Au4Ag2ZnCd (#139) was studied in rev-vdW-DF2 (remark: doubtful: it includes the strain energy of another functional's geometry), where its energy of mixing from Au2AgZn and Au2AgCd in the P4/mmm structure equals 18.38 meV/atom.